Within r²SCAN, an O atom (bonded to 2 Ga and 1 Zn; 2.89 Å from the defect) at an O vacancy holding one H (charge +1; as H on metal; the missing O was bonded to 1 In, 2 Ga and 1 Zn; nearest metals Ga at 1.9 Å, Ga at 2.2 Å, In at 2.3 Å, Zn at 2.5 Å and Ga at 3.0 Å) in amorphous InGaZnO4 of low density (4.75 g/cm³) (remark: such values missed their lab check; a learned potential made the glass) is found to have a NQCC C_Q for ¹⁷O of 5.01 MHz and an EFG tensor asymmetry of 0.60.